With vdW-DF-cx, we obtain for an atomically thin sheet of Bi2 Ge1 Te4 in #166 (1-layer) an electron affinity of 4.39 eV.
Calculations on the neutral point defect V<sub>In</sub> (site 1 of 2) in Al1 In2 O6 Sc1 in #146 (40-atom simulation cell, with respect to the elemental phases) with MACE-MPA-0 (machine-learned potential) yield a formation energy of 6.92 eV.
Calculations on the (010) surface of WIrO4 in Cmmm (10.0 Å film) with PET-OMAD-S (machine-learned potential) yield a surface energy of 0.98 J/m2.
With WC, we obtain for Co1 Ni1 Si4(101) surface in #123 (film thickness 9.2 Å) a density of states within about 0.2 eV of the Fermi level of 0.223 states/eV per atom.